Q: What does transition-state theory on CCSD(T)//PBE0-D3(BJ) with Lindemann falloff give for the gas-phase reaction Al(N(CH3)2)2(iPr-amd) → Al(CH3CH(CH3)NC(CH2)NCH(CH3)CH3)(N(CH3)2) + HN(CH3)2 (iPr-amd: N,N'-diisopropylacetamidinate) (remark: the same calculation in ωB97M-V missed its lab check on main-group rates; the saddle lies below the separated products)?
A: The log10 k (s⁻¹) at 300 °C in 100 Pa N2 is -4.3.

Q: What does harmonic transition-state theory on rev-vdW-DF2 give for the reaction TiBr4* + Si* → TiBr3* + SiBr* on Si-terminated C54-TiSi2(111) precovered with 8.8 Si per nm² (simulation cell of 1.36 nm² in the surface plane) (remark: this method missed its lab check on clean surfaces' barriers; may be too fast, as any rise to the separated fragments isn't counted)?
A: The log10(kf/s⁻¹) at 200 °C, per site at unit coverages is 5.4, the log10(kf/s⁻¹) at 300 °C, per site at unit coverages is 6.6 and the log10(kf/s⁻¹) at 400 °C, per site at unit coverages is 7.5.